First-principles data

- polar o-phase (Pca21) HfO2 (011) film with 8 layers of metal ions and vacuum on both sides, polar axis c, with 4 H2O taken up on each face per 37 Å² cell: PBEsol on r²SCAN+rVV10 geometries (remark: the same calculation in r2SCAN+rVV10 missed its lab check; includes the effect of the field from its faces' net charge; the bare film is only metastable) ΔE_ads per H2O vs. the bare slab (exothermic if negative) -1.257 eV